## CrVC<sub>2</sub> (space group R-3m, no. 166)
r2SCAN results
distance between the nearest chromium and carbon atoms: 2.07 Å
distance between the nearest vanadium and carbon atoms: 2.07 Å

## Ba12Ag6Al (space group Im-3)
r2SCAN results
first-neighbor distance r(Ag–Ag): 2.82 Å
distance between the nearest barium and silver atoms: 3.34 Å
distance between the nearest barium and aluminum atoms: 4.05 Å